Computed values

Task: estimate the r²SCAN+rVV10 result for anatase TiO<sub>2</sub> co-doped with 1 Bi on Ti and 1 F on O sites per 8 formula units (most stable configuration found, fully relaxed cell, Cm symmetry, parent anatase axes a ≤ b) (remark: not checked against measurements; functionals give different space groups; the cell is polar, so this may be a frozen ferroelectric's response; includes local shifts around the defects).
Answer: ionic polarization P<sub>ion</sub> (nominal charges) 7.2 μC/cm2

Task: estimate the HSE06 on r²SCAN geometries result for an O atom (bonded to 2 In and 1 Zn; 3.37 Å from the defect) at an O vacancy holding two H (charge +2; as one H on metal and a hydroxyl; the missing O was bonded to 4 In; nearest metals In at 2.0 Å, In at 2.3 Å, In at 2.4 Å, In at 2.7 Å and In at 3.6 Å) in amorphous In-Ga-Zn oxide (In:Ga:Zn = 2:1:1) (remark: such values missed their lab check; a learned potential made the glass; the sign means little, as η is near 1).
Answer: electric quadrupole coupling constant C_Q of the O-17 nucleus 3.62 MHz

Task: estimate the r²SCAN+rVV10 result for tetragonal (P42/nmc) HfO2 with La on 12.5% of the cation sites and compensating vacancies on 3.12% of the O sites (clamped to the polar phase's (111) plane at 0% biaxial strain, in its own lowest orientation, one quasi-random Hf28La4O62 cell) (remark: the tetragonal cell is distorted, and is tetragonal only on average; nearer to cubic than to tetragonal).
Answer: effective CN of La 7.6, mean bond length of lanthanum atoms 2.443 Å, effective CN of Hf 6.6, mean bond length of hafnium atoms 2.134 Å, effective CN of O 3.3 and mean bond length of oxygen atoms 2.150 Å

Task: estimate the rev-vdW-DF2 on r²SCAN+rVV10 geometries result for the reaction P-O + HF → P-F + H-O of one molecule with one P-O bond in phosphosilicate glass with one P to eight Si (modelled as Si32P4O74) (lowest found in a search over such bonds) (remark: the same calculation in r2SCAN+rVV10 missed its lab check on reaction energies; the glass is a bond-switching model).
Answer: reaction energy ΔE referenced to the isolated molecule and the bare glass, negative if favorable -0.51 eV

Q: What does ωB97X-D3(BJ) give for the pre-reaction complex of the gas-phase ligand exchange AlCl3 + Zn(C2H5)2 → Al(C2H5)Cl2 + Zn(C2H5)Cl (in the singlet electronic state)?
A: The MBO(Al–H) for the longer additional inter-reactant bond is 0.14 and the Hirshfeld partial charge summed over the first reactant's atoms is -0.11 e.

Q: What does r²SCAN give for a Ga atom (with a share of the trapped electrons; neighbours O at 1.86, 1.90 and 1.96 Å; nearest metal In at 2.72 Å; 3.88 Å from the defect) at interstitial H (charge -1; as a hydroxyl; nearest metals Zn at 2.4 Å, In at 2.5 Å, In at 2.5 Å, In at 2.6 Å and In at 2.9 Å) in amorphous mixed oxide of indium, gallium and zinc in the atomic proportions 2:3:1 (remark: such values missed their lab check; a learned potential made the glass; metals trap two of the electrons, and in HSE06 such forms are almost never as stable as charge +1; includes a lasting rearrangement of the glass)?
A: The ⁷¹Ga quadrupolar coupling constant C_Q is -15.7 MHz and the quadrupolar asymmetry is 0.79.

Q: What does r²SCAN on HSE06 geometries give for a pair made of a substitutional C dopant and the F interstitial in diamond cubic Si (Fd-3m) (charge 0, spin 1/2, about Cs symmetry, nucleus: Si with 4 Si at 2.33 to 2.36 Å, 3.47 Å from the atom with the most spin, mean of 2 alike) (remark: this charge is never the stable one; probably depends on the cell's size)?
A: The Voronoi spin population of the atom is 0.012 electrons.

Q: What does ωB97M-V//ωB97X-D3(BJ) give for gaseous HfCl4(AsH3) (name: (arsine)tetrachlorohafnium) (remark: not checked against measurements)?
A: The IE_v is 10.45 eV, the AIE is 9.55 eV, the vertical EA is 0.68 eV, the electron affinity E(optimized neutral) − E(optimized anion) is 1.09 eV and the VDE (anion) is 1.84 eV.

Task: estimate the rev-vdW-DF2//r²SCAN+rVV10 result for the ligand transfer F* + SOCl2 → Cl* + SOFCl, which hands Cl to a top In atom (originally bonded to 3 O and 3 F) on fluorinated bixbyite In2O3(111), with 3.4 F per nm² (1.78 nm² cell) (remark: r2SCAN+rVV10 missed its lab check on barriers; a higher saddle may lie on the way; the barrier may be largely the molecule's release from another site; the product has a lower form).
Answer: effective barrier including desorption, defined as the largest rise from any state to a later state 1.79 eV

Task: estimate the r²SCAN with semicore states result for an In atom (bonded to 6 O at 2.10 to 2.44 Å) in amorphous InGaZnO4 (cooled at 3 K/ps) (defect-free, quenched sample 4) (remark: such values missed their lab check, which had only other elements; a learned potential made the glass).
Answer: ¹¹⁵In quadrupolar coupling constant C_Q 363 MHz

Q: What does HSE06 give for a Re atom occupying a Si lattice site in β-N<sub>4</sub>Si<sub>3</sub> (lowest-energy configuration for each charge state) (remark: not checked against measurements)?
A: The relaxation volume for q = +1, E<sub>F</sub> at the VBM is 7.0 Å³ and the relaxation volume for q = +1, E<sub>F</sub> at the CBM is 9.2 Å³.

Task: estimate the B2GP-PLYP-D3(BJ)//ωB97X-D3(BJ) result for the gas-phase DEA channel SnCl<sub>3</sub>(NCO) + e⁻ → SnCl<sub>3</sub> + NCO⁻ (remark: not checked against measurements).
Answer: 0 K thermochemical limit for the reaction 0.00 eV